Relaxed structures from a DFT study of MoF5 adsorbed on Mo(110) precovered with 3.6 C2H5 per nm²

They can include metastable forms and reference structures, such as a clean host or a free molecule. Learned potentials proposed many of the starting structures, and made any amorphous part.

A slab (C8F5H20Mo65, net moment 0.7 μB), relaxed in rev-vdW-DF2 with the first 32 atoms held:
98
Lattice="10.9074 0 0 -3.6358 10.2836 0 0 0 25" pbc="T T F"
Mo 0 0 6
Mo 2.727 0 6
Mo 5.454 0 6
Mo 8.181 0 6
Mo -0.909 2.571 6
Mo 1.818 2.571 6
Mo 4.545 2.571 6
Mo 7.272 2.571 6
Mo -1.818 5.142 6
Mo 0.909 5.142 6
Mo 3.636 5.142 6
Mo 6.363 5.142 6
Mo -2.727 7.713 6
Mo 0 7.713 6
Mo 2.727 7.713 6
Mo 5.454 7.713 6
Mo 0.909 1.285 8.226
Mo 3.636 1.285 8.226
Mo 6.363 1.285 8.226
Mo 9.089 1.285 8.226
Mo 0 3.856 8.226
Mo 2.727 3.856 8.226
Mo 5.454 3.856 8.226
Mo 8.181 3.856 8.226
Mo -0.909 6.427 8.226
Mo 1.818 6.427 8.226
Mo 4.545 6.427 8.226
Mo 7.272 6.427 8.226
Mo -1.818 8.998 8.226
Mo 0.909 8.998 8.226
Mo 3.636 8.998 8.226
Mo 6.363 8.998 8.226
Mo 5.459 0 10.448
Mo 8.161 0.002 10.442
Mo 3.631 5.14 10.444
Mo 5.467 7.743 10.444
Mo -0.908 10.274 10.442
Mo 0.008 0 10.485
Mo 1.792 2.54 10.455
Mo 4.534 2.593 10.451
Mo 7.258 2.591 10.473
Mo 9.986 2.571 10.461
Mo 0.924 5.14 10.482
Mo 6.343 5.147 10.472
Mo 9.089 5.139 10.482
Mo -2.699 7.699 10.454
Mo 0.002 7.684 10.479
Mo 2.748 7.707 10.485
Mo 6.344 9.073 12.539
Mo 3.599 1.253 12.558
Mo 6.289 1.26 12.594
Mo 9.107 1.299 12.596
Mo -0.063 3.809 12.573
Mo 4.613 6.487 12.649
Mo 7.332 6.483 12.571
Mo 0.992 8.986 12.58
Mo 0.955 1.208 12.691
Mo 2.648 3.796 12.67
Mo 5.39 3.825 12.69
Mo 8.138 3.833 12.684
Mo 1.886 6.398 12.705
Mo -0.898 6.458 12.701
Mo -1.775 8.991 12.675
Mo 3.648 9.063 12.7
C 2.272 0.494 14.425
C 9.274 2.952 14.407
C 2.428 9.886 14.409
C -2.142 7.218 14.46
H 3.249 1.048 14.627
H 7.476 4.308 14.584
H -0.28 5.94 14.629
H 4.339 8.688 14.593
H 5.992 0.693 14.694
H 0.468 1.741 14.719
H 9.315 1.85 14.67
H -0.638 3.369 14.726
Mo 3.671 5.168 14.7
H 7.788 6.715 14.716
H 1.411 9.461 14.673
F 2.37 3.617 14.821
F 5.256 3.883 14.842
F 5.1 6.632 14.785
H -2.324 8.263 14.796
H -1.12 9.743 14.756
F 2.012 6.389 14.862
C 8.149 3.601 15.195
C -0.986 6.607 15.242
C 3.504 9.184 15.218
C 1.179 1.088 15.304
H 7.442 2.869 15.604
H -0.324 7.371 15.667
H 0.56 0.305 15.762
H 3.117 8.348 15.814
H 4.075 9.884 15.845
H 8.508 4.258 15.999
H -1.311 5.924 16.041
H 1.571 1.778 16.065
F 3.687 5.225 16.646

A slab (C8F5H20Mo65, net moment 0.7 μB), relaxed in rev-vdW-DF2 with the first 32 atoms held:
98
Lattice="10.9074 0 0 -3.6358 10.2836 0 0 0 25" pbc="T T F"
Mo 0 0 6
Mo 2.727 0 6
Mo 5.454 0 6
Mo 8.181 0 6
Mo -0.909 2.571 6
Mo 1.818 2.571 6
Mo 4.545 2.571 6
Mo 7.272 2.571 6
Mo -1.818 5.142 6
Mo 0.909 5.142 6
Mo 3.636 5.142 6
Mo 6.363 5.142 6
Mo -2.727 7.713 6
Mo 0 7.713 6
Mo 2.727 7.713 6
Mo 5.454 7.713 6
Mo 0.909 1.285 8.226
Mo 3.636 1.285 8.226
Mo 6.363 1.285 8.226
Mo 9.089 1.285 8.226
Mo 0 3.856 8.226
Mo 2.727 3.856 8.226
Mo 5.454 3.856 8.226
Mo 8.181 3.856 8.226
Mo -0.909 6.427 8.226
Mo 1.818 6.427 8.226
Mo 4.545 6.427 8.226
Mo 7.272 6.427 8.226
Mo -1.818 8.998 8.226
Mo 0.909 8.998 8.226
Mo 3.636 8.998 8.226
Mo 6.363 8.998 8.226
Mo 5.451 0.003 10.445
Mo 8.161 0.01 10.449
Mo 3.635 5.142 10.441
Mo 5.478 7.737 10.426
Mo -0.911 10.276 10.445
Mo 0.006 0.002 10.484
Mo 1.793 2.544 10.455
Mo 4.542 2.588 10.473
Mo 7.251 2.584 10.497
Mo 9.982 2.572 10.465
Mo 0.924 5.138 10.479
Mo 6.344 5.148 10.475
Mo 9.089 5.138 10.484
Mo -2.699 7.701 10.452
Mo 0 7.686 10.479
Mo 2.744 7.702 10.471
Mo 3.602 1.247 12.565
Mo 9.116 1.289 12.618
Mo -0.06 3.808 12.573
Mo 7.333 6.495 12.568
Mo 0.972 8.998 12.575
Mo 3.696 9.033 12.582
Mo 6.331 9.082 12.56
Mo 0.959 1.211 12.695
Mo 6.292 1.237 12.679
Mo 2.65 3.8 12.677
Mo 8.143 3.841 12.682
Mo 5.371 3.875 12.696
Mo 1.894 6.4 12.693
Mo -0.895 6.463 12.694
Mo 4.624 6.523 12.664
Mo -1.793 8.991 12.676
C 2.262 0.492 14.437
C 9.302 2.993 14.403
C 2.455 9.78 14.369
C -2.139 7.242 14.45
H 3.234 1.053 14.634
H 5.934 1.765 14.639
H 7.491 4.348 14.553
H 1.49 9.215 14.604
H 0.473 1.76 14.72
H 9.324 1.9 14.698
H -0.595 3.4 14.696
Mo 3.643 5.201 14.711
H -0.285 5.969 14.666
H 7.8 6.718 14.707
F 2.426 3.581 14.828
F 4.897 6.806 14.802
H -2.353 8.282 14.781
H 3.242 9.085 14.773
H -1.128 9.746 14.774
F 5.259 3.939 14.861
F 2.006 6.438 14.852
C 6.111 0.781 15.197
C 8.211 3.704 15.185
C 1.166 1.091 15.309
C -0.97 6.673 15.251
H -0.303 7.463 15.616
H 7.067 0.889 15.727
H 7.535 3.02 15.707
H 0.531 0.313 15.752
H 5.287 0.82 15.93
H 8.609 4.431 15.903
H 1.557 1.77 16.08
H -1.281 6.052 16.104
F 3.661 5.214 16.656

A slab (C8F5H20Mo65, net moment 0.7 μB), relaxed in rev-vdW-DF2 with the first 32 atoms held:
98
Lattice="10.9074 0 0 -3.6358 10.2836 0 0 0 25" pbc="T T F"
Mo 0 0 6
Mo 2.727 0 6
Mo 5.454 0 6
Mo 8.181 0 6
Mo -0.909 2.571 6
Mo 1.818 2.571 6
Mo 4.545 2.571 6
Mo 7.272 2.571 6
Mo -1.818 5.142 6
Mo 0.909 5.142 6
Mo 3.636 5.142 6
Mo 6.363 5.142 6
Mo -2.727 7.713 6
Mo 0 7.713 6
Mo 2.727 7.713 6
Mo 5.454 7.713 6
Mo 0.909 1.285 8.226
Mo 3.636 1.285 8.226
Mo 6.363 1.285 8.226
Mo 9.089 1.285 8.226
Mo 0 3.856 8.226
Mo 2.727 3.856 8.226
Mo 5.454 3.856 8.226
Mo 8.181 3.856 8.226
Mo -0.909 6.427 8.226
Mo 1.818 6.427 8.226
Mo 4.545 6.427 8.226
Mo 7.272 6.427 8.226
Mo -1.818 8.998 8.226
Mo 0.909 8.998 8.226
Mo 3.636 8.998 8.226
Mo 6.363 8.998 8.226
Mo 1.805 2.533 10.433
Mo 3.638 5.139 10.441
Mo 9.074 5.16 10.443
Mo 0.008 7.702 10.443
Mo -0.9 10.26 10.446
Mo 8.161 0.029 10.492
Mo 4.54 2.587 10.466
Mo 7.252 2.584 10.49
Mo 9.967 2.576 10.459
Mo 0.922 5.127 10.461
Mo 6.357 5.164 10.51
Mo -2.705 7.698 10.47
Mo 2.749 7.7 10.486
Mo 5.473 7.735 10.473
Mo 1.826 10.282 10.455
Mo 7.27 10.275 10.475
Mo 0.85 1.31 12.545
Mo -0.007 3.82 12.544
Mo 6.363 9.026 12.534
Mo 3.628 1.242 12.574
Mo 8.157 3.863 12.634
Mo -0.879 6.406 12.582
Mo 0.951 8.964 12.572
Mo 6.3 1.301 12.664
Mo 9.074 1.323 12.698
Mo 2.653 3.779 12.653
Mo 5.35 3.884 12.714
Mo 1.838 6.373 12.704
Mo 7.365 6.436 12.707
Mo 4.566 6.468 12.683
Mo 3.606 9.035 12.701
Mo -1.774 9.073 12.681
C 2.103 0.512 14.336
C 2.25 9.681 14.435
C 7.933 2.212 14.468
C 8.692 5.783 14.466
H 3.077 1.059 14.582
H 6.942 7.172 14.635
H 4.311 8.797 14.647
H 9.719 0.866 14.701
H 1.338 1.244 14.714
H 7.793 3.287 14.734
Mo 3.582 5.073 14.721
H -1.202 6.261 14.668
H -1.405 8.547 14.651
H 1.281 9.13 14.657
H 5.668 0.437 14.766
H 6.952 1.812 14.813
F 2.315 3.489 14.8
H 8.844 4.753 14.835
F 4.808 6.668 14.842
F 5.283 3.907 14.873
F 1.916 6.285 14.859
C 3.366 9.054 15.248
C -1.602 9.536 15.197
C 9.08 1.616 15.284
C 7.601 6.474 15.263
H 9.784 2.388 15.625
H 6.912 5.76 15.729
H 3.072 8.11 15.718
H -2.579 9.437 15.689
H 7.991 7.167 16.024
H -0.805 9.514 15.96
H 3.756 9.746 16.006
H 8.732 1.031 16.148
F 3.573 5.074 16.669
